{"compound": "Ra2PtPuO6", "space_group": "Fm-3m", "method": "r²SCAN+U", "site-projected magnetic moment of Pu [Bohr magnetons]": 3.50}
{"compound": "RbLi6(BO3)2F", "space_group": "Pnma", "method": "DFT (r2SCAN)", "electron band mass [mₑ]": 0.63}